{"formula": "CaCd4O5", "sg": "P-6m2", "case": "(0001) surface", "xc": "r²SCAN+rVV10", "E_vac − E_CBM (semilocal DFT) [eV]": 4.76, "VBM depth below vacuum (semi-local functional) [eV]": 5.12}
{"formula": "Lu12NbSb3O28", "sg": "C2/m", "xc": "r²SCANh", "formation enthalpy [eV/atom]": -3.32}
{"formula": "Hf3Zr6O(061) surface", "sg": "Cmc21", "xc": "r²SCAN", "adsorption energy of intact H2 (r²SCAN) [eV]": -0.55}
{"formula": "Ca3Al2Si3O12", "sg": "Ia-3d", "xc": "derived from HSE06, and from the study of self-trapping (r²SCAN, with the carrier's self-interaction removed), with any spin-orbit correction", "calculated separation of the self-trapped hole level from the CBM (any SOC correction included in the gap) [eV]": 5.03}
{"formula": "Sc4As3Te(010) surface", "sg": "Cmmm", "xc": "r²SCAN", "adsorption energy of intact NH3 (r²SCAN) [eV]": -1.12}
{"formula": "Y2CoGe4(100) surface", "sg": "Amm2", "case": "nonmagnetic calculation", "xc": "r²SCAN", "vacuum work function [eV]": 3.71}
{"formula": "Li2ZnGeTeS3", "sg": "P1", "xc": "r²SCAN+rVV10", "net magnetic moment μ [μB per atom]": 0.00}
{"formula": "zinc-blende InAs", "xc": "HSE", "calculated electronic band gap [eV]": 0.35, "experimental value": "band gap = 0.35 eV (cubic, 293 K)"}
{"formula": "Ca2RhZn3", "sg": "R-3m", "xc": "r²SCAN", "crystallographic density Dx [g/cm3]": 5.65, "signed distance to the hull of all other phases (positive above) [meV per atom]": 25, "cohesive energy per atom [eV/atom]": 2.75, "N(EF) [per eV per atom]": 0.56}
{"formula": "Bi11In20SbSe48", "sg": "F222", "xc": "HSEsol", "net magnetic moment μ [μB per atom]": 0.00}
{"formula": "Ta3Cr3N", "sg": "Fd-3m", "case": "(331) surface", "xc": "r²SCAN", "E_surf [J/m^2]": 2.86}
{"formula": "Ag7TaS6", "sg": "Pc", "xc": "r²SCANh", "formation enthalpy [eV/atom]": -0.41}
{"formula": "PbZr4S8", "sg": "R-3m", "xc": "r²SCAN+rVV10", "shear modulus [GPa]": 30, "E-modulus [GPa]": 73}
{"formula": "spinel ZnIn2O4(100) surface", "xc": "the study of adsorption in HSE06+D4 (starting from r²SCAN's structures)", "ΔE_ads(OH) at the HSE06-D4 level [eV]": 1.58}
{"formula": "CsLu2Cu3Se5(130) surface", "sg": "Cmcm", "xc": "r²SCAN", "E_surf [J/m^2]": 0.33}
{"formula": "Cu2HfTe3", "sg": "C2/m", "xc": "r²SCAN+rVV10", "formation enthalpy [eV/atom]": -0.55}
{"formula": "Sn2O(CN2)", "sg": "Pccn", "xc": "r²SCAN+rVV10", "volume per atom [Å^3/atom]": 16.4}
{"formula": "Ba2TaO5", "sg": "Pnma", "xc": "HSE", "calculated minimum direct energy gap [eV]": 2.25}
{"formula": "Zr3TaN4(01-18) surface", "sg": "R-3m", "xc": "r²SCAN", "meta-GGA (r2SCAN) adsorption energy for *H [eV]": -0.47, "OH adsorption energy using the regularized-restored SCAN (r²SCAN) functional [eV]": -1.69, "E_ads(H) − E_ads(OH) (r²SCAN) [eV]": 1.22}
{"formula": "NaCaAlF6", "sg": "P-31c", "xc": "r²SCAN+U, scaled to measurement", "r2SCAN+U-derived photon energy of Mn(II) emission [eV]": 2.42}
{"formula": "Fe4Ir", "sg": "I4/m", "xc": "r²SCAN", "volume per atom [Å^3/atom]": 12.5}
{"formula": "Mg3CdS4", "sg": "P-43m", "case": "Pt on Mg's site", "xc": "the study of a defect (r²SCAN, against HSE06's band edges)", "E_f(defect) at EF = (EV + EC)/2 for the most favorable chemical potentials [eV]": 2.48}
{"formula": "Ca3Pd2", "sg": "R-3", "case": "H interstitial defect (H_{i})", "xc": "r²SCAN", "interstitial hydrogen binding energy [eV]": 0.67, "volume occupied by a single inserted H atom [Å^3]": -7.8, "change in total magnetization of the cell upon insertion of one H atom [μB]": 0.00}
{"formula": "CuAs2", "sg": "C2/c", "xc": "r²SCAN", "shear modulus [GPa]": 33, "E-modulus [GPa]": 86}